| crystal | system | method | remark | layer-averaged bond length for cation layer 7 (layer 1 at the face with the higher vacuum level) [angstrom] | layer-averaged bond length for cation layer 8 (layer 1 at the face with the higher vacuum level) [angstrom] |
|---|---|---|---|---|---|
| slab model of the monoclinic Hf0.5Zr0.5O2 (110) surface (P21/c, free-standing, 8 cation layers) | alternate-plane Hf/Zr ordering, 1 O_ads (peroxo) per 38 Å² on each side | r2SCAN+rVV10 | not checked against measurements | 2.146 | 2.097 |